DFT results

compound; space group; functional; shear modulus [GPa]; Young's modulus [GPa]
Ba2Sc8Pd7Sb8S2; P-4m2; r2SCAN; 39; 102
Rb2MgMn2ZnAs4; C222; r2SCAN; 18; 43
Zr5Sn4 intermetallic; No. 193; r2SCAN; 69; 171
CuGa3Se5; P1; r2SCAN+rVV10; 29; 72